According to LDA, Pt2ZnAu (C2/c) (remark: doubtful: it includes the strain energy of another functional's geometry) has an energy of mixing from PtZn and PtAu in the Pmmn structure of -16.81 meV/atom.